ScSbTe$_{3}$ (space group Pnma) by HSE06+D3 -> calculated least direct gap 1.13 eV, calculated band gap with spin-orbit coupling 0.89 eV, density 6.08 g/cm³, energy above competing phases 29 meV/atom